Computed values

[r²SCAN+U] BiCoO₄ (I4₁md): maximum atomic magnetic moment μ_max = 3.02 Bohr magnetons, μ0M = 0.00 T
[HSEsol] Mg₆Cd₆Sn₁₂P₂₃H (P1): E_f = -0.22 eV per atom
[r²SCAN] YFe2B2 (I4/mmm): ρ = 6.20 g/cm^3, energy relative to the most stable decomposition products = 31 meV per atom, DOS at the Fermi level = 0.33 per eV per atom
[r²SCAN] Y2Mg11Si (P4/nmm): bulk elastic modulus = 46 GPa